Computed values

* CaMnGe (No. 129): r2SCAN energy of formation -0.6 eV/atom
* Ca2Pd5Zn2Sb (No. 127): r2SCAN energy of formation -0.7 eV/atom